Calculated properties

Compound; Symmetry; System; Method; Remark; Result
GaAlN2; Cm; -; PBE; doubtful: it includes the strain energy of another functional's geometry; ΔEf -1.04 eV atom⁻¹
KAuSeO6; P312; -; PBE; -; "G_Hill 26.50 GPa; E_VRH 68.23 GPa; elastic modulus C11 160.6 GPa; elastic modulus C12 70.96 GPa; elastic modulus C13 18.88 GPa"
Mn3Cr3O8; R-3m; -; PBEsol; "not the ground state; doubtful: it includes the strain energy of another functional's geometry"; ΔEf -1.92 eV atom⁻¹
copper(II) oxide (CuO); P42/mmc; -2.4% biaxial strain in the (001) plane; SevenNet-l3i5 (machine-learned potential); -; "E_strain 7.184 meV per atom; mean in-plane stress σ∥ (positive = tensile) -4.362 GPa"
Sn3Si5; Cm; -2.4% uniaxial strain along [100]; LDA; -; mean atomic volume 24.0 Å3/atom
Hf2ZrTiO8; C222; +3.6% biaxial strain in the (001) plane; PBE+SOC; -; "harmonic mean of the directional hole effective masses 1.981 m₀; E_strain 20.01 meV per atom; mean in-plane stress σ∥ (positive = tensile) 6.435 GPa"
LiAl; Fd-3m; on the lattice of LiGa; AM05; -; "N(E) within ~0.2 eV of EF 0.176 states/eV per atom; average vF 5.264 10⁵ m/s"
Cd2MgSe3; P3m1; +3% uniaxial strain along [1-100]; PBE; -; "harmonic mean of the directional hole effective masses 0.256 m₀; uniaxial normal stress (compression negative) 1.358 GPa"